According to HSE06 on r2SCAN geometries, an O atom (bonded to 1 In, 1 Ga and 1 Zn; 3.15 Å from the defect) at an O vacancy (charge 0; the missing O was bonded to 3 Zn; nearest metals Zn at 1.6 Å, Zn at 1.7 Å, Zn at 2.1 Å, Zn at 3.0 Å and Zn at 3.0 Å) in a-In–Ga–Zn–O with cation ratio In:Ga:Zn = 1:1:4 (remark: such values missed their lab check; a learned potential made the glass) has a ¹⁷O quadrupolar coupling constant C_Q of 4.00 MHz.
According to LAK on r2SCAN geometries, an O atom (bonded to 1 Ga and 2 Zn at 1.83 to 2.00 Å) in amorphous Ga-Zn mixed oxide with a molar Ga-to-Zn ratio of 1:2 (quenched sample no. 7, free of defects) (remark: such values missed their lab check; a learned potential made the glass) has a ¹⁷O quadrupolar coupling constant C_Q of 3.00 MHz.
According to HSE06 on r2SCAN geometries, an O atom (bonded to 1 In and 2 Ga; 3.38 Å from the defect) at interstitial H (charge -1; as a hydroxyl; nearest metals Ga at 2.4 Å, Ga at 2.4 Å, Ga at 2.5 Å, In at 2.6 Å and Ga at 2.8 Å) in a-In–Ga–Zn–O with cation ratio In:Ga:Zn = 1:4:1 (remark: such values missed their lab check; a learned potential made the glass; metals trap two of the electrons, and in HSE06 such forms are almost never as stable as charge +1; includes a lasting rearrangement of the glass) has a ¹⁷O quadrupolar coupling constant C_Q of 5.73 MHz.
At the r2SCAN with semicore states level, an O atom (bonded to 4 In at 2.15 to 2.29 Å) in amorphous In-Ga oxide (In:Ga = 3:1) (defect-free, quenched sample 6) (remark: such values missed their lab check; a learned potential made the glass) shows a ¹⁷O quadrupolar coupling constant C_Q of 2.42 MHz.
According to LAK on r2SCAN geometries, an O atom (bonded to 2 In and 1 Ga at 1.83 to 2.12 Å) in a-In–Ga–Zn–O with cation ratio In:Ga:Zn = 3:1:1 (quenched sample no. 5, free of defects) (remark: such values missed their lab check; a learned potential made the glass) has a ¹⁷O quadrupolar coupling constant C_Q of 2.74 MHz.
According to r²SCAN, an O atom (bonded to 4 In; 3.11 Å from the defect) at an O vacancy holding one H (charge -1; as H on metal; the missing O was bonded to 3 In; nearest metals In at 1.8 Å, In at 2.1 Å, In at 2.4 Å, In at 3.4 Å and In at 3.6 Å) in amorphous In-Zn mixed oxide with a molar In-to-Zn ratio of 5:1 (remark: such values missed their lab check; a learned potential made the glass; it may ionize in a larger cell; metals trap two of the electrons, and in HSE06 such forms are almost never as stable as charge +1) has a ¹⁷O quadrupolar coupling constant C_Q of -1.81 MHz and an asymmetry parameter η of the electric field gradient tensor of 0.47.
According to HSE06 on r2SCAN geometries, an O atom (of a hydroxyl; neighbours Ga at 1.87 Å (which has 4 O), In at 2.17 Å (6 O); H at 0.983 Å; 0.98 Å from the defect) at interstitial H (charge +1; as a hydroxyl; nearest metals Ga at 2.3 Å, In at 2.6 Å, In at 2.8 Å, Ga at 3.1 Å and In at 3.2 Å) in a-In–Ga–Zn–O with cation ratio In:Ga:Zn = 2:1:1 (remark: such values missed their lab check; a learned potential made the glass; includes a lasting rearrangement of the glass) has a ¹⁷O quadrupolar coupling constant C_Q of 6.57 MHz and an asymmetry parameter η of the electric field gradient tensor of 0.66.
According to LAK on r2SCAN geometries, an O atom (bonded to 2 In and 1 Zn; 2.62 Å from the defect) at interstitial H (charge -1; as a hydroxyl; nearest metals Zn at 2.5 Å, Zn at 2.6 Å, In at 2.8 Å, Ga at 2.9 Å and Zn at 3.1 Å) in InGaZnO4 (amorphous, low density, 5.24 g/cm³) (remark: such values missed their lab check; a learned potential made the glass; the structure isn't a minimum in HSE06; metals trap two of the electrons, and in HSE06 such forms are almost never as stable as charge +1) has a ¹⁷O quadrupolar coupling constant C_Q of 4.15 MHz.
At the r²SCAN level, an O atom (bonded to 3 Ga; 2.92 Å from the defect) at an O vacancy (charge 0; the missing O was bonded to 3 Ga; nearest metals Ga at 1.7 Å, Ga at 1.7 Å, Ga at 2.1 Å, Ga at 3.1 Å and Ga at 3.2 Å) in Ga2O3 in the amorphous phase (remark: such values missed their lab check; a learned potential made the glass; the sign means little, as η is near 1) shows a ¹⁷O quadrupolar coupling constant C_Q of -5.18 MHz and an asymmetry parameter η of the electric field gradient tensor of 0.98.
According to r²SCAN, an O atom (bonded to 1 In and 2 Ga; 3.10 Å from the defect) (the lower in coupling of 2 such) at an O vacancy (charge 0; the missing O was bonded to 2 In and 1 Ga; nearest metals Ga at 1.4 Å, In at 2.1 Å, In at 2.5 Å, Ga at 2.9 Å and Ga at 3.3 Å) in amorphous In-Ga mixed oxide with a molar In-to-Ga ratio of 1:2 (remark: such values missed their lab check; a learned potential made the glass) has a ¹⁷O quadrupolar coupling constant C_Q of 3.55 MHz and an asymmetry parameter η of the electric field gradient tensor of 0.67.
According to HSE06 on r2SCAN geometries, an O atom (of a hydroxyl; neighbours Ga at 1.87 Å (which has 5 O), Ga at 2.03 Å (4 O); H at 0.970 Å; 0.97 Å from the defect) at interstitial H (charge -1; as a hydroxyl; nearest metals Ga at 2.4 Å, Ga at 2.6 Å, Ga at 2.7 Å, Zn at 3.0 Å and Ga at 3.2 Å) in amorphous Ga-Zn oxide (Ga:Zn = 5:1) (remark: such values missed their lab check; a learned potential made the glass; metals trap two of the electrons) has a ¹⁷O quadrupolar coupling constant C_Q of -6.73 MHz and an asymmetry parameter η of the electric field gradient tensor of 0.85.
At the r²SCAN level, an O atom (bonded to 2 Ga and 1 Zn; 3.71 Å from the defect) at an O vacancy holding one H (charge -1; as H on metal; the missing O was bonded to 2 Ga and 1 Zn; nearest metals Ga at 1.2 Å, Ga at 1.7 Å, Zn at 2.7 Å, Ga at 3.5 Å and Zn at 3.6 Å) in amorphous Ga-Zn mixed oxide with a molar Ga-to-Zn ratio of 1:1 (remark: such values missed their lab check; a learned potential made the glass; metals trap two of the electrons) shows a ¹⁷O quadrupolar coupling constant C_Q of 5.41 MHz and an asymmetry parameter η of the electric field gradient tensor of 0.43.
According to r2SCAN with semicore states, an O atom (bonded to 3 In and 1 Zn at 2.02 to 2.37 Å) in amorphous In-Zn mixed oxide with a molar In-to-Zn ratio of 1:1 (quenched sample no. 6, free of defects) (remark: such values missed their lab check; a learned potential made the glass) has a ¹⁷O quadrupolar coupling constant C_Q of 3.19 MHz.
At the r²SCAN level, an O atom (bonded to 1 In, 1 Ga and 1 Zn; 3.01 Å from the defect) at an O vacancy (charge 0; the missing O was bonded to 3 In; nearest metals In at 1.4 Å, In at 2.1 Å, In at 2.2 Å, Ga at 3.1 Å and Zn at 3.3 Å) in a-In–Ga–Zn–O with cation ratio In:Ga:Zn = 2:3:1 (remark: such values missed their lab check; a learned potential made the glass) shows a ¹⁷O quadrupolar coupling constant C_Q of 2.60 MHz and an asymmetry parameter η of the electric field gradient tensor of 0.12.
According to r²SCAN, an O atom (bonded to 2 In and 2 Zn; 2.86 Å from the defect) at an O vacancy (charge +2; the missing O was bonded to 2 In and 1 Zn; nearest metals Zn at 2.4 Å, Zn at 2.6 Å, In at 2.7 Å, In at 3.0 Å and In at 3.1 Å) in a-In–Ga–Zn–O with cation ratio In:Ga:Zn = 2:1:3 (remark: such values missed their lab check; a learned potential made the glass) has a ¹⁷O quadrupolar coupling constant C_Q of 3.46 MHz and an asymmetry parameter η of the electric field gradient tensor of 0.19.
According to r2SCAN with semicore states, an O atom (bonded to 2 In and 2 Zn at 1.91 to 2.20 Å) in amorphous In-Zn oxide (In:Zn = 1:5) (defect-free, quenched sample 4) (remark: such values missed their lab check; a learned potential made the glass; the sign means little, as η is near 1) has a ¹⁷O quadrupolar coupling constant C_Q of 1.19 MHz.
At the HSE06 on r2SCAN geometries level, an O atom (bonded to 2 Ga and 2 Zn; 3.18 Å from the defect) at an O vacancy (charge +2; the missing O was bonded to 1 Ga and 2 Zn; nearest metals Zn at 1.8 Å, Zn at 1.8 Å, Ga at 2.9 Å, Zn at 3.1 Å and Zn at 3.5 Å) in amorphous Ga-Zn mixed oxide with a molar Ga-to-Zn ratio of 1:5 (remark: such values missed their lab check; a learned potential made the glass) shows a ¹⁷O quadrupolar coupling constant C_Q of 1.20 MHz.
At the LAK on r2SCAN geometries level, an O atom (bonded to 3 In; 3.35 Å from the defect) at interstitial H (charge +1; as a hydroxyl; nearest metals In at 2.5 Å, In at 2.6 Å, Zn at 2.6 Å, In at 2.7 Å and Zn at 2.7 Å) in a-In–Ga–Zn–O with cation ratio In:Ga:Zn = 5:1:3 (remark: such values missed their lab check; a learned potential made the glass) shows a ¹⁷O quadrupolar coupling constant C_Q of 4.14 MHz.
According to LAK on r2SCAN geometries, an O atom (bonded to 3 In and 1 Ga; 3.12 Å from the defect) at interstitial H (charge -1; as H on metal; nearest metals In at 1.8 Å, In at 1.9 Å, In at 2.9 Å, In at 3.0 Å and Ga at 3.7 Å) in amorphous In-Ga mixed oxide with a molar In-to-Ga ratio of 2:1 (remark: such values missed their lab check; a learned potential made the glass; usually not the lowest form at this charge) has a ¹⁷O quadrupolar coupling constant C_Q of -2.56 MHz.
At the r2SCAN with semicore states level, an O atom (bonded to 1 In and 3 Ga at 1.92 to 2.27 Å) in amorphous In-Ga oxide (In:Ga = 1:5) (defect-free, quenched sample 7) (remark: such values missed their lab check; a learned potential made the glass) shows a ¹⁷O quadrupolar coupling constant C_Q of -1.89 MHz.
At the LAK on r2SCAN geometries level, an O atom (neighbours Ga at 1.82 Å (which has 4 O), Zn at 1.87 Å (3 O), Zn at 1.90 Å (4 O); 2.38 Å from the defect) at an O vacancy holding two H (charge 0; as two H on metals; the missing O was bonded to 1 Ga and 3 Zn; nearest metals Zn at 1.7 Å, Zn at 2.0 Å, Ga at 2.3 Å, Zn at 2.9 Å and Ga at 3.2 Å) in amorphous In-Ga-Zn oxide (In:Ga:Zn = 1:3:2) (remark: such values missed their lab check; a learned potential made the glass) shows a ¹⁷O quadrupolar coupling constant C_Q of 4.89 MHz and an asymmetry parameter η of the electric field gradient tensor of 0.54.
According to LAK on r2SCAN geometries, an O atom (bonded to 1 In and 2 Ga; to 2 In and 2 Ga without the defect; 2.35 Å from the defect) at an O vacancy (charge +2; the missing O was bonded to 1 In and 2 Ga; nearest metals Ga at 1.9 Å, Ga at 2.1 Å, In at 2.1 Å, In at 3.3 Å and Ga at 3.5 Å) in a-In–Ga–Zn–O with cation ratio In:Ga:Zn = 3:2:1 (remark: such values missed their lab check; a learned potential made the glass; includes a lasting rearrangement of the glass) has a ¹⁷O quadrupolar coupling constant C_Q of 4.51 MHz.
At the LAK on r2SCAN geometries level, an O atom (bonded to 2 Ga and 1 Zn at 1.87 to 1.93 Å) in a-In–Ga–Zn–O with cation ratio In:Ga:Zn = 1:2:1 (quenched sample no. 7, free of defects) (remark: such values missed their lab check; a learned potential made the glass) shows a ¹⁷O quadrupolar coupling constant C_Q of 4.63 MHz.
According to HSE06 on r2SCAN geometries, an O atom (bonded to 2 In and 1 Zn; 3.24 Å from the defect) at an O vacancy holding two H (charge 0; as two H on metals; the missing O was bonded to 2 In and 2 Zn; nearest metals Zn at 2.1 Å, In at 2.3 Å, In at 2.5 Å, In at 3.0 Å and Zn at 3.3 Å) in amorphous In-Zn mixed oxide with a molar In-to-Zn ratio of 2:1 (remark: such values missed their lab check; a learned potential made the glass; includes a lasting rearrangement of the glass) has a ¹⁷O quadrupolar coupling constant C_Q of 6.06 MHz.